DFT results

Hf$_2$Ti$_2$NbC$_4$N (Imm2) was studied in PBE (remark: doubtful: it includes the strain energy of another functional's geometry), where its energy of mixing from Hf2Ti2NbN5 and Hf2Ti2NbC5 in the Imm2 structure equals -39.56 meV/atom.